Calculated properties

Task: estimate the r²SCAN+rVV10 result for GaAlN₂ (No. 31).
Answer: volume 10.8 Å³/atom

Q: What does HSE06 give for Be₃V₂O₈ (beryllium orthovanadate) (No. 5)?
A: The calculated band gap is 4.51 eV.

Task: estimate the HSE06 result for Gd2Zr2O7 (Fd-3m).
Answer: calculated least direct gap 4.71 eV

Task: estimate the r2SCAN result for Ba₆SrTh(BO₃)₆ (No. 148) (temperature: 300).
Answer: lattice thermal conductivity along c at 300 K by the Boltzmann equation in r2SCAN 0.93 W/(m K)

Q: What does r²SCAN+rVV10 give for CaGe₂O₅ (No. 2)?
A: The bulk modulus is 143 GPa.

Task: estimate the r2SCAN result for the (031) surface plane of Cu₆Be₂Si₃ (No. 72) (remark: perhaps lowered by a distortion).
Answer: surface energy 0.81 J/m2

Task: estimate the PBEsol result for Nd₂O₂(SO₄) (No. 15).
Answer: PBEsol gap of the bands other than f, at the valence in the Hubbard-I limit 5.1 eV

Task: estimate the HSE06 result for 1T-germanium disulfide (No. 164).
Answer: calculated least direct gap 1.97 eV

Task: estimate the r2SCAN result for VMoH₄ (No. 123).
Answer: shear modulus 86 GPa and Young's modulus 219 GPa

Task: estimate the r2SCAN result for the (112̄0) surface plane of beta-silicon nitride (No. 176) (alternative slab cut).
Answer: surface energy 3.45 J/m2
When Si3N4 (phase not stated) is measured, the mean surface energy is 1.8 J/m² (clean powder surface).

Q: What does the Bethe-Salpeter equation (on r²SCAN's bands) give for NdOF (neodymium oxyfluoride) (No. 62)?
A: The binding energy of the lowest singlet exciton by the Bethe-Salpeter equation is 0.717 eV, the height of the first bright exciton above the lowest singlet is 133 meV, the separation of the lowest singlet from the first that isn't dark is 104 meV, the total oscillator strength of the first bright exciton is 1.50 per nm³, the best-polarised oscillator strength of the first bright exciton is 4.5 per nm³ and the height of the lowest singlet exciton above the lowest triplet is 42.7 meV.

Task: estimate the r2SCAN result for Ba₂Si₃Te₂O₁₂ (No. 43).
Answer: net moment 0.00 μB/atom

Task: estimate the HSEsol result for Ir₂Si₃S (No. 4).
Answer: net moment 0.00 μB/atom

Q: What does r2SCAN give for GaMoO₂ (No. 13)?
A: The depth of absorption at 30.4 nm by TDDFT is 14.0 nm, the depth of absorption at 58.4 nm by TDDFT is 7.8 nm, the reflectance at 30.4 nm by TDDFT is 0.77 % and the reflectance at 58.4 nm by TDDFT is 9.5 %.

Task: estimate the r2SCAN result for ScAlO3 (P63/mmc).
Answer: shear modulus 112 GPa and Young's modulus 285 GPa
As measured, ScAlO3 (perovskite, Pnma) has a shear modulus of 140 GPa (isotropic aggregate value).

Task: estimate the r²SCAN+rVV10 result for the (010) surface plane of Ba₆Ag₂Zn (No. 69).
Answer: surface energy 0.38 J/m2

Task: estimate the r2SCAN result for the (100) surface of Y2NF3 (P-4m2).
Answer: ionization energy 3.82 eV

Task: estimate the HSE06 result for Zn₃InNS₃ (No. 160).
Answer: calculated band gap 1.56 eV

Q: What does r2SCAN give for Ti7N6 (R-3)?
A: The bulk modulus is 255 GPa.

Q: What does PBEsol give for Ra4PdPt4Cd (C2/m)?
A: The bulk modulus is 65 GPa.

Task: estimate the HSE06 result for SiTe₂O₈ (No. 5).
Answer: lattice thermal conductivity in its best direction at 300 K by the Boltzmann equation in HSE06 24.84 W/(m K)

Q: What does r²SCAN+rVV10 give for VReS₄ (No. 51)?
A: The bulk modulus is 57 GPa.

Task: estimate the r²SCAN+DMFT at 600 K with a fixed double counting, paramagnetic, with an assumed rate for phonons result for Fe₂AlGe₂ (No. 116) (double counting: fixed, bands: r2scan, kelvin: 600).
Answer: resistivity at 600 K by DMFT 244 μΩ cm

Q: What does r2SCAN give for Mo₂O₃(PO₄)₂ (No. 42)?
A: The shear modulus is 29 GPa and the Young's modulus is 79 GPa.